Calculated properties

When the v_O⁰ defect in Na₃VO₄ (I4̄2m) (32-atom cell, from the pure elements) is calculated with r2SCAN meta-GGA (remark: doubtful: it includes the strain energy of another functional's geometry), the defect formation energy is 5.3 eV.
We ran DFT (PBEsol) on the Si_Ge⁰ defect (site 2 of 4) in ordered PtGe₀.₅Si₀.₅ (Pm) (32-atom cell) and found that its density of states within about 0.4 eV of the Fermi level is 0.259 states/eV per atom.
When the (001) surface of WGeSi (Cmcm) (7.0 Å film) is calculated with DFT (PBE), the theoretical band gap is 0.0 eV.
When a (112̄0) slab of Si₅C (P3m1) (5.4 Å film) is calculated with r2SCAN meta-GGA, the density of states within about 0.2 eV of the Fermi level is 0.248 states/eV per atom.
When the V_Ga⁰ defect in AlGa₂N₃ (Imm2) (30-atom cell, from the pure elements) is calculated with r2SCAN meta-GGA, the defect formation energy is 7.4 eV.
When face-centered cubic Co is calculated with DFT (PBE), the lattice constant a is 3.523 Å, the density is 8.949 g/cm³, the mean distance to the nearest neighbour is 2.491 Å and the shortest distance between two atoms is 2.491 Å. When it is measured, a = 3.561 Å (cubic) and the density is 8.8 g/cm³ (fcc, 298 K).
We ran DFT (PBEsol) on a (010) slab of S-phase MgCuAl₂ (13.8 Å film) and found that its work function is 3.7 eV.
When a (010) slab of YInB₂N₄ (Cm) (7.2 Å film) is calculated with DFT (PBEsol), the ionization energy is 4.2 eV.
We ran DFT (PBEsol) on the Cu_Ni defect in CoPt₂NiSi₄ (Pm) (1 in 4) and found that its density of states within about 0.4 eV of the Fermi level is 0.265 states/eV per atom.
When a (100) slab of ordered Hf₀.₅Zr₀.₅O₂ (Pmmn) (3.5 Å film) is calculated with PBE0@PBE, the ionization energy is 7.5 eV.
We ran DFT (PBEsol) on a (101̄0) slab of wurtzite ZnS (P6₃mc) (6.7 Å film) and found that its electron affinity is 3.8 eV. Measurements on ZnS (zincblende, F-43m) find an electron affinity of 3.9 eV.
We ran DFT (PBE) on ScGaO₃ (R32) (remark: doubtful: it includes the strain energy of another functional's geometry) and found that its energy of formation is -2.6 eV/atom.